DFT results

Q: What does HSE06 on r²SCAN geometries give for an O atom (bonded to 3 In and 1 Ga; to 2 In and 1 Ga without the defect; 3.38 Å from the defect) at an O vacancy with one H 3.2 Å away (charge -1; as H on metal; the missing O was bonded to 1 In and 2 Ga; the metals nearest to the vacant site are In at 1.7 Å, Ga at 1.7 Å, Ga at 2.2 Å, Ga at 2.6 Å and Ga at 3.5 Å) in amorphous In-Ga oxide (In:Ga = 1:1) (remark: such values missed their lab check; a learned potential made the glass; metals trap two of the electrons, and in HSE06 such forms are almost never as stable as charge +1; includes a lasting rearrangement of the glass)?
A: The C_Q (e²qQ/h) of ¹⁷O is 3.57 MHz.

Q: What does r²SCAN with semicore states give for an O atom (bonded to 1 Ga and 3 Zn at 1.85 to 2.08 Å) in amorphous gallium zinc oxide with an atomic Ga:Zn ratio of 1:2 (quenched, defect-free, sample ID 6) (remark: such values missed their lab check; a learned potential made the glass)?
A: The C_Q (e²qQ/h) of ¹⁷O is -2.18 MHz.

Q: What does r²SCAN give for an O atom (bonded to 4 Zn; 2.59 Å from the defect) at interstitial H (charge -1; as H on metal; nearest metals Zn at 1.8 Å, Zn at 1.8 Å, Zn at 2.6 Å, Zn at 2.8 Å and Zn at 2.8 Å) in amorphous gallium zinc oxide with an atomic Ga:Zn ratio of 1:5 (remark: such values missed their lab check; a learned potential made the glass; usually not the lowest form at this charge)?
A: The C_Q (e²qQ/h) of ¹⁷O is -1.86 MHz and the quadrupolar asymmetry parameter ηQ is 0.46.

Task: estimate the r²SCAN result for an O atom (bonded to 1 In and 2 Ga; 2.94 Å from the defect) at interstitial H (charge -1; as a hydroxyl; nearest metals Ga at 2.4 Å, Ga at 2.7 Å, In at 2.8 Å, In at 3.0 Å and Ga at 3.1 Å) in amorphous phase of In-Ga-Zn-O with 1:4:1 cation stoichiometry (remark: such values missed their lab check; a learned potential made the glass; metals trap two of the electrons, and in HSE06 such forms are almost never as stable as charge +1).
Answer: C_Q (e²qQ/h) of ¹⁷O -4.46 MHz and quadrupolar asymmetry parameter ηQ 0.77

Q: What does LAK on r²SCAN geometries give for an O atom (bonded to 3 In and 1 Ga at 1.87 to 2.47 Å) in amorphous indium gallium oxide with an atomic In:Ga ratio of 1:2 (quenched, defect-free, sample ID 5) (remark: such values missed their lab check; a learned potential made the glass)?
A: The C_Q (e²qQ/h) of ¹⁷O is 2.27 MHz.

Task: estimate the LAK on r²SCAN geometries result for an O atom (bonded to 3 In and 1 Zn; 3.70 Å from the defect) at an O vacancy holding one H (charge +1; as H on metal; the missing O was bonded to 3 In and 1 Ga; nearest metals In at 2.3 Å, In at 2.4 Å, Ga at 2.4 Å, In at 2.5 Å and Ga at 2.8 Å) in amorphous phase of In-Ga-Zn-O with 2:3:1 cation stoichiometry (remark: such values missed their lab check; a learned potential made the glass).
Answer: C_Q (e²qQ/h) of ¹⁷O -1.25 MHz

Q: What does LAK on r²SCAN geometries give for an O atom (bonded to 2 Ga and 2 Zn; 3.29 Å from the defect) at an O vacancy (charge 0; the missing O was bonded to 2 Ga and 1 Zn; nearest metals Ga at 1.4 Å, Zn at 1.8 Å, Ga at 2.0 Å, Zn at 3.1 Å and Zn at 3.2 Å) in amorphous Ga-Zn oxide (Ga:Zn = 1:1) (remark: such values missed their lab check; a learned potential made the glass)?
A: The C_Q (e²qQ/h) of ¹⁷O is 2.37 MHz.

Task: estimate the HSE06 on r²SCAN geometries result for an O atom (bonded to 1 In, 1 Ga and 1 Zn; 1.76 Å from the defect) at interstitial H (charge +1; as a hydroxyl; nearest metals Ga at 2.3 Å, In at 2.5 Å, Zn at 2.5 Å, In at 2.8 Å and In at 3.4 Å) in amorphous InGaZnO4 (remark: such values missed their lab check; a learned potential made the glass; includes a lasting rearrangement of the glass).
Answer: C_Q (e²qQ/h) of ¹⁷O 4.06 MHz

Task: estimate the r²SCAN with semicore states result for an O atom (bonded to 2 In and 2 Zn at 2.05 to 2.16 Å) in amorphous phase of In-Ga-Zn-O with 2:1:3 cation stoichiometry (quenched, defect-free, sample ID 4) (remark: such values missed their lab check; a learned potential made the glass).
Answer: C_Q (e²qQ/h) of ¹⁷O 1.34 MHz

Q: What does r²SCAN with semicore states give for an O atom (bonded to 3 In at 2.05 to 2.18 Å) in amorphous indium zinc oxide with an atomic In:Zn ratio of 5:1 (quenched, defect-free, sample ID 6) (remark: such values missed their lab check; a learned potential made the glass)?
A: The C_Q (e²qQ/h) of ¹⁷O is 1.88 MHz.

Task: estimate the HSE06 on r²SCAN geometries result for an O atom (bonded to 3 In and 1 Zn; 3.19 Å from the defect) at interstitial H (charge +1; as a hydroxyl; nearest metals In at 2.4 Å, Zn at 2.4 Å, In at 2.7 Å, Zn at 2.7 Å and In at 2.7 Å) in amorphous indium zinc oxide with an atomic In:Zn ratio of 1:1 (remark: such values missed their lab check; a learned potential made the glass).
Answer: C_Q (e²qQ/h) of ¹⁷O -3.10 MHz

Task: estimate the r²SCAN result for an O atom (bonded to 4 In; 3.77 Å from the defect) at interstitial H (charge -1; as a hydroxyl; nearest metals In at 2.5 Å, In at 2.6 Å, In at 2.8 Å, In at 3.0 Å and In at 3.3 Å) in amorphous indium gallium oxide with an atomic In:Ga ratio of 3:1 (remark: such values missed their lab check; a learned potential made the glass; it may ionize in a larger cell; metals trap two of the electrons, and in HSE06 such forms are almost never as stable as charge +1).
Answer: C_Q (e²qQ/h) of ¹⁷O -2.37 MHz and quadrupolar asymmetry parameter ηQ 0.87